optB88-vdW//r2SCAN+rVV10 predicts that the reaction MoO2Cl2 → MoO2Cl2* (between the inhibitors) at a full inhibitor layer of aniline (bound by aniline → C6H6N* + ½ H2; 4.5 per nm²) on bare TiN(100) (1.78 nm² cell) (remark: not checked against measurements) has a reaction energy from the separated reactants to the adsorbed products of -2.42 eV.